Simulation summary

1. Fe<sub>7</sub>Co<sub>3</sub> in P3m1, No. 156: MEAM (force field) volume 11.6 Å³/atom
2. ScIrCoSn in F-43m: DFT-r2SCAN volume 16.1 Å³/atom